formula	symmetry	functional	net moment [μB/atom]
Cs2PtNpO6	I4/mmm	r²SCAN	0.00
Ru4MnNb3	Pmmm	r²SCAN	0.02